Simulation summary

NiSn(BO3)2 (P2/c) by r2SCAN+U => density 5.14 g/cm³, energy above competing phases 30 meV/atom
Sr2La2O5 (Cmcm) by DFT (r2SCAN) => density 5.62 g/cm³, energy above competing phases 57 meV/atom, cohesive energy 6.16 eV/atom